First-principles data

ZrCaSb₂ (space group Fd-3m) by DFT (r2SCAN) → G 35 GPa, tensile modulus 87 GPa
AgScC₂O₆ (space group P6₃/m) by DFT (r2SCAN) → G 21 GPa, tensile modulus 58 GPa
MnZrGe (space group P-62m) by DFT (r2SCAN) → absolute DOS spin polarization at EF 2 %, energy by which FM order is favored over the best competing order 95 meV per magnetic atom
Nb₁₆Ca₆LiO₃₂ (space group P2) by DFT (r2SCAN) → density ρ 5.42 g/cm^3, energy above the lowest-energy combination of other phases 65 meV atom⁻¹, energy of cohesion 6.60 eV/atom, N(EF) 0.11 per eV per atom
CdCaTe₂O₈ (space group P2/c) by DFT (r2SCAN) → density ρ 5.49 g/cm^3, energy above the lowest-energy combination of other phases 2 meV atom⁻¹, energy of cohesion 4.11 eV/atom
AlIr₃Fe₄ (space group P2₁/m), (0 0 1) surface by RPBE (remark: on (001), next to Fe and Ir) → dissociative adsorption barrier of gas-phase CO (RPBE) 1.09 eV, activation barrier Ea for CO(ads) dissociation calculated with the RPBE functional 3.01 eV, RPBE transition-state energy for CO dissociation 1.09 eV
HfOSe (space group P2₁3), (1 1 1) surface by DFT (r2SCAN) → surface energy 0.74 J/m²
K₇AsS₂ (space group Ibam) by HSE06+D3 → computed band gap 1.43 eV
Ni2(Se2O7)(SeO4) (space group Amm2) by r²SCAN+U+rVV10 → density ρ 4.27 g/cm^3, energy above the lowest-energy combination of other phases 37 meV atom⁻¹
ScBiO₄ (space group P2/c) by r²SCAN+rVV10 → formation energy -2.21 eV/atom
AgRhMg₂Sb₂ (space group P-42m) by r²SCAN+rVV10 → B0 79 GPa
Mo₂CaF₁₄ (space group R-3), (0001) surface by r²SCAN+U+rVV10 → ionization potential (semilocal DFT) 10.51 eV, depth of the conduction band minimum below the vacuum level in semilocal DFT 6.44 eV